Computed values

[r2SCAN meta-GGA] ordered Zn₀.₅Hg₀.₅S (space group P3m1, No. 156): lowest optical phonon at the zone centre (negative if imaginary) = 18.45 cm⁻¹
[rVV10] SrPbCu₂O₂S₂ (space group P3m1, No. 156): volume = 18.9 Å³ per atom
[N12-SX] Cs₂K₂AuCl₃ (space group P4/mmm, No. 123): electron effective mass = 0.69 electron masses
[r2SCAN meta-GGA] Cd₃SnS₂Te₂ (space group P3m1, No. 156), at 6 GPa: calculated band gap = 0.39 eV